First-principles data

With r2SCAN, we obtain for Lu2PBr [R-3m] a volume per atom of 23 Å^3/atom.